Simulation summary

crystal	case	method	remark	result
O vacancy with added N near the amorphous Al₂O₃/amorphous InGaZn₄O₇ interface	distance from interface 1 into the amorphous Al₂O₃: 1.9 Å	HSE06	one site in one model; a lower structure may be missing; includes a wider rearrangement of the stack; not checked against measurements	nitrogen binding energy (positive when bound, relative to the free atom) for E_F at the top of the valence band of amorphous InGaZn₄O₇ 4.87 eV; N binding energy with E_F at midgap of a-InGaZn₄O₇ (free-atom reference, positive = bound) 2.40 eV
gaseous GaEt2⁺	singlet, cation of: diethylgallium	ωB97X-D3(BJ)	-	Ga Hirshfeld charge 0.82 e; net charge on each ethyl moiety from Hirshfeld population analysis 0.09 e
lattice diffusion of Cd in fcc Cu	-	PBEsol	the same calculation in r2SCAN missed its lab check	E_m of the Cd–vacancy complex on Cu sites 0.82 eV
Zn/Ta co-substituted wurtzite AlN with cation-site fractions of 8.33% Zn and 4.17% Ta	0 GPa, Al₄₂Zn₄Ta₂N₄₈ quasirandom supercell, single configuration	HSE06	the same calculation in r2SCAN+rVV10 missed its lab check	k_t^2 7.8 %
the gas-phase reaction Rh(allyl)3 → Rh(allyl)2 + allyl	-	a collision-limit estimate on PBE0-D3(BJ)	not checked against measurements	maximum possible log10 k∞ at 200 °C, k∞ in s⁻¹ -1.7; maximum possible log10 k∞ at 300 °C, k∞ in s⁻¹ 2.0; maximum possible log10 k∞ at 400 °C, k∞ in s⁻¹ 4.6
gaseous WCl5(SMe)	name: pentachloro(methanethiolato)tungsten	ωB97X-D3(BJ)	-	shortest distance from the central tungsten atom to a ligand chlorine atom 2.267 Å; longest centre–ligand distance r_max(W–Cl) 2.301 Å; W–S distance 2.312 Å; smallest ∠(Cl–W–Cl) 84 degrees; largest Cl–W–Cl bond angle 170 degrees; smallest Cl–W–S bond angle 80 degrees
bare monoclinic ZrO2(-111)	C atom (bonded to H and 2 C; one of 5 alike) of intact adsorbed aniline, coverage 0.75 per nm²	r2SCAN ΔSCF on r2SCAN+rVV10 geometries	not checked against measurements	core-level C 1s binding-energy shift (relative to C bonded to H and 2 C in gaseous aniline, 1.39 and 1.39 Å from its heavy neighbours) -0.05 eV; initial-state part of the C 1s shift (relative to C bonded to H and 2 C in gaseous aniline, 1.39 and 1.39 Å from its heavy neighbours) 1.10 eV; final-state (screening) part of the C 1s shift (relative to C bonded to H and 2 C in gaseous aniline, 1.39 and 1.39 Å from its heavy neighbours) -1.15 eV
the reactant complex of the gas-phase oxidative addition Rh(acac) + CH3OH → RhH(CH3O)(acac)	triplet; acac: acetylacetonate	PBE0-D3(BJ)//ωB97X-D3(BJ)	not checked against measurements; a ground state's spin is unsure	H(298 K) − ΣH(free reactants, 298 K) -66.5 kJ/mol